Simulation summary

Within a search for hops corrected in HSE06 (with a learned potential, which alone relaxed some or all structures), bismuth trioxide (space group P2_12_12, #18) (ion: Cu, by: interstitial, directions: 1) is found to have a HSE06-calculated migration energy Em of Cu_i along the easiest route of 1.79 eV.
Within the RPA on formation and cohesion (on r²SCAN's orbitals), L12 Ru3Nb (space group Pm-3m, #221) is found to have an E_f (RPA) of -0.15 eV per atom and a RPA atomization energy per atom of 6.82 eV per atom.
Sr2GaV2O9 (strontium gallium vanadium oxide) (space group P2_1/m, #11) was studied in r²SCAN+U, where its cell volume per atom equals 13.4 Å³ per atom.
the (20-21) intermetallic LaAg35 surface (space group P-6m2, #187) was studied in LDA, where its surface energy per unit area equals 1.17 J/m².
Within DD-r²SCANH with spin-orbit coupling, HfSn3O8 (hafnium tin oxide) (space group Pmmm, #47) is found to have a difference between the lowest direct and fundamental band gaps (E_dir − Eg) in DD-r2SCANH of 0.00 eV.
Mo2CoAs3 (molybdenum cobalt arsenide) (space group Pnma, #62) was studied in r²SCAN, where its bulk elastic modulus equals 137 GPa.
WMnB (tungsten manganese boride) (space group Pnma, #62) was studied in r²SCAN, where its bulk elastic modulus equals 307 GPa.
Within r²SCAN, RhZr2Te6 (rhodium zirconium telluride) (space group P-3m1, #164) is found to have a formation energy from the elements of -0.84 eV per atom.
AcNiC2 (actinium nickel carbide) (space group Amm2, #38) was studied in r²SCAN, where its formation energy from the elements equals -0.23 eV per atom.
Within r²SCAN, AlSbO4 (space group P2/c) is found to have a bulk elastic modulus of 223 GPa.
Within r²SCAN, the (10-14) ordered Sn0.25Ge0.75Te surface (space group R3m, #160) is found to have a surface energy per unit area of 0.20 J/m².
Na2PdBr2Cl2 (space group Cmce) was studied in r²SCAN+rVV10, where its bulk elastic modulus equals 19 GPa.